Crystal	Space group	Case	Method	Result
Sr2AsBr	R-3m	+3.6% biaxial strain in the (0001) plane, other dimensions held	r2SCAN meta-GGA	average nearest-neighbor distance ⟨dNN⟩ 3.217 Å; min. Sr–1NN distance 3.132 Å; maximum first-shell bond length around strontium 3.473 Å
In4BAs5	R3m	on the lattice of Ga4BAs5	r2SCAN meta-GGA	average nearest-neighbor distance ⟨dNN⟩ 2.324 Å; average distance from the In site to its 4 nearest neighbors 2.439 Å
VCrNi8	P4/m	+2.4% biaxial strain in the (001) plane, other dimensions held	r2SCAN meta-GGA	average nearest-neighbor distance ⟨dNN⟩ 2.480 Å; min. Cr–1NN distance 2.471 Å; maximum first-shell bond length around chromium 2.538 Å
GeS2	I-42d	+2.4% biaxial strain in the (110) plane, other dimensions held	HSE06 hybrid DFT	average nearest-neighbor distance ⟨dNN⟩ 2.234 Å; min. Ge–1NN distance 2.234 Å; maximum first-shell bond length around germanium 2.235 Å